Compound & Space group & Case & Theory & Calculated band gap [eV] \\
\hline
AlZrN$_2$ & P$\bar{3}$m1, No. 164 & cell parameters taken from AlMoN$_2$ & vdW-DF-C09 & 0.00 \\
CsCu$_4$Se$_3$ & P4/mmm, No. 123 & - & PW91 & 0.00 \\
ordered WSe$_{1.5}$Te$_{0.5}$ & P3m1, No. 156 & - & PBE0@PBE & 1.91 \\
CdGeCl$_6$ & - & ultrathin sheet & GGA-PBE & 2.72 \\